{"compound": "Ba3V2O3S4", "space_group": "P6_3, No. 173", "method": "DFT-r2SCAN", "electron density of states mass [m_e]": 6.1, "effective density of conduction states at 300 K [per cm³]": 3.7e+20, "distance to the next conduction band of its spin [eV]": 0.21, "distance to the conduction bottom of the other spin [eV]": 0.52, "hole mass [m_e]": 2.2, "hole density of states mass [m_e]": 6.7}
{"compound": "Ca3In12Ga", "space_group": "P4/mmm", "method": "DFT-r2SCAN", "electrons per atom (filled shells, Ga 4p)": 1.7, "band centre from the Fermi level (filled shells, Ga 4p) [eV]": -3.74}
{"compound": "V3OI7", "space_group": "P3m1, No. 156", "method": "r2SCAN+U+rVV10", "volume [Å³ per atom]": 31}
{"compound": "intermetallic Sc2ZnSn", "space_group": "P4/mmm, No. 123", "method": "DFT-r2SCAN", "colour CIELAB (L*)": 72, "colour CIELAB (a*)": 0.00, "colour CIELAB (b*)": -4, "colour CIELAB (C*)": 4}